amorphous SiO2 with 4.1 OH/nm², band of the bend of OH bonded to Si (mixed with the motion of the slab's own bonds; one mode per cell) at the reacting site after the step O-H* + (O)2HfCl2* → (O)3HfCl* + HCl (earlier: HfCl4 binds at O-H and loses Cl as HCl, then the grafted group loses Cl as HCl to another O-H), 1.5 nm² cell by PBEsol (remark: such values missed their lab check in r2SCAN+rVV10; one small patch, and a learned potential made the glass; the product may have lower forms; less sure, as it couples to atoms that were held) → band position (harmonic approximation) 819 cm^-1
alpha-quartz GeO2 (space group P3121), P on Ge's site next to a vacancy of Ge, charge -1, C1 symmetry, local vibrational mode: the 2nd highest of 6 found about its light atoms, mainly a stretch of O-P by HSE06 at r2SCAN's lattice (remark: its lab check passed, but had no case like this; further local modes may be missing; may lie within the host's longitudinal optical band) → harmonic wavenumber ν̃ 1034 cm^-1
Si0.5Ge0.5(100), with OH on each dimer's Si and H on its Ge, on alternate sides of the row, band of the bend of GeH bonded to Ge and two Si (2 modes per cell) at the reacting site before the step O-H* + MoO2Cl2 → O-MoO2Cl* + HCl, 1.2 nm² cell by r2SCAN+rVV10 (remark: one random arrangement of the alloy) → intensity-weighted centroid of the harmonic frequencies 562 cm^-1, harmonic wavenumber after deuteration (H → D) 401 cm^-1
cubic InP (space group F-43m, No. 216), cadmium-for-indium substitution paired with the hydrogen interstitial, charge 0, C3v symmetry, local vibrational mode: the highest of 3 found about its light atoms, mainly a stretch of P-H by HSE06 at r2SCAN's lattice → harmonic frequency calculated in the 64-atom host supercell with one k-point 2467 cm^-1
ferroelectric orthorhombic HfO2, yttrium-for-hafnium substitution paired with the hydrogen interstitial, charge 0, C1 symmetry, local vibrational mode: the 2nd highest of 2, a bend or wag of H across its bond to O by RPBE at r2SCAN's lattice → harmonic wavenumber ν̃ 934 cm^-1
Ru(0001)-(2×2)-O (hcp hollow, 1/4 ML), band of the C-H stretch of CH bonded to two C and Pt (4 modes per cell) at the reacting site after the step Pt(MeCp)Me3 → C9H15Pt* + H* (Pt(MeCp)Me3 dissociates at a C-H bond of the ring's methyl), 1.0 nm² cell by r2SCAN+rVV10 (remark: such values missed their lab check in r2SCAN+rVV10; the product may have lower forms) → intensity-weighted centroid of the harmonic frequencies 3222 cm^-1, Morse estimate of the anharmonic vibrational wave number 3097 cm^-1, harmonic wavenumber after deuteration (H → D) 2385 cm^-1
diamond-cubic Ge (space group Fd-3m), B on Ge's site next to interstitial O, at the measured lattice, charge -1, C1 but nearly Cs symmetry, local vibrational mode: the 4th highest of 5, an asymmetric Ge-B-Ge stretch by r²SCAN → harmonic wavenumber ν̃ 489 cm^-1, harmonic wavenumber ν̃ after ¹¹B → ¹⁰B isotope substitution of the defect boron atom 511 cm^-1
wurtzite ZnO, copper-for-zinc substitution paired with the lithium interstitial, charge 0, Cs symmetry, local vibrational mode: the 2nd highest of 7 by RPBE at r2SCAN's lattice (remark: its lab check passed, but had no case like this) → harmonic wavenumber ν̃ 670 cm^-1
Si(110) with adsorbed H covering the rest of the surface, band of the rock of CH3 bonded to Si (mixed with the rock of CH3 bonded to Ga; 2 modes per cell) at the reacting site after the step Ga(CH3)3(g) → Ga(CH3)2* + CH3* (at two bonded surface atoms (bare Si and bare Si)), 1.3 nm² cell by PBEsol (remark: the product may have lower forms) → intensity-weighted centroid of the harmonic frequencies 751 cm^-1
ZrSiO4 (space group I41/amd), F on O's site next to interstitial H, charge 0, C1 symmetry, local vibrational mode: the 2nd highest of 4, a bend or wag of H across its bond to Si by RPBE at r2SCAN's lattice → harmonic wavenumber ν̃ 1339 cm^-1
zinc-blende ZnTe, phosphorus-for-tellurium substitution paired with the hydrogen interstitial, charge 0, C3v symmetry, local vibrational mode: the 3rd highest of 7 found about its light atoms, 2-fold degenerate by PBEsol at r2SCAN's lattice (remark: the defect has a further local mode, which wasn't calculated) → harmonic frequency calculated in the 64-atom host supercell with one k-point 316 cm^-1
(11-20)-oriented 4H-SiC with hydrogen surface termination outside the reaction site, band of the Si-H stretch of SiH bonded to three C (the lower in wavenumber of 2 such; one mode per cell) beside the reacting site before the step SiH4(g) → SiH3* + H* (at two bonded surface atoms (bare Si and bare C)), 1.1 nm² cell by rev-vdW-DF2 → band position (harmonic approximation) 2072 cm^-1